formula & method & electronic density of states near the Fermi level (within about 0.2 eV) [states/eV per atom] & average Fermi velocity [10⁵ m/s] \\
\hline
AlB2-type ScB$_2$ & AM05 & 0.307 & 6.116 \\